Computed values

At the r²SCAN+rVV10 level, C3H20N4Te10 (Fmm2) shows an enthalpy of formation of 0.12 eV per atom.